Calculated properties

When a neutral P atom on Si's site in clean Si(001)-2×1, strained by +1.5% in its plane (computational cell spanning 2.44 nm^2) is calculated with RPBE//r2SCAN+rVV10 (remark: r2SCAN+rVV10 missed its lab check; the reference's carrier lies at the surface, so it depends on that one's depth), the layer-9-to-layer-6 segregation energy, negative for favourable segregation is -0.11 eV. When a neutral S atom on Si's site in clean Si(001) (2×1) with two atomic layers of Ge on top (2.36 nm² simulation cell) is calculated with rev-vdW-DF2//r2SCAN+rVV10 (remark: r2SCAN+rVV10 missed its lab check; includes a rearrangement of the surface; may include the trapping of the dopant's carrier; the dopant has lost some of that site's bonds), the ΔE(9→6), negative when favorable is 0.00 eV.